Computed values

When Fe3Al4 (space group C2/m, monoclinic) is calculated with PBEsol, the calculated Eg is 0.00 eV.

When GaBi4Se7 (space group P-3m1, trigonal) is calculated with GFN1-xTB (tight binding), the elastic modulus C44 is 16.98 GPa and the Poisson's ratio νH in the Hill approximation is 0.359.

When GaAlAsSb (space group P3m1, trigonal) (on the lattice of GaAlPSb) is calculated with PET-OMAD-S (machine-learned potential), the polycrystalline shear modulus in the Voigt-Reuss-Hill approximation is 29.60 GPa, the E_VRH is 78.12 GPa, the elastic modulus C11 is 111.8 GPa, the elastic modulus C12 is 55.00 GPa, the elastic modulus C13 is 43.56 GPa and the elastic modulus C33 is 142.5 GPa.

We ran optPBE-vdW on BaSn (space group P6_3/mmc, hexagonal) and found that its formation enthalpy is -0.53 eV atom⁻¹.

When InTlF6 (space group R-3, rhombohedral) is calculated with HSE06, the volume per atom is 16.6 Å3/atom.

We ran vdW-DF2 on V2Ir3Zn (space group P4/mmm, tetragonal) and found that its near-Fermi-level density of states (DOS, window half-width ≈ 0.2 eV) is 1.071 states/eV per atom.

When HfV3Mg2C2 (space group P3m1) (on the lattice of HfV3Pb2C2) is calculated with PBEsol, the near-Fermi-level density of states (DOS, window half-width ≈ 0.2 eV) is 0.711 states/eV per atom.

We ran r2SCAN on Mo3RuIrPt (space group Amm2, orthorhombic) (-2.4% uniaxial strain along [001]) and found that its longest Pt–X distance (X = first-shell neighbor) is 2.797 Å and its mean transverse strain ε_trans is 0.815 %.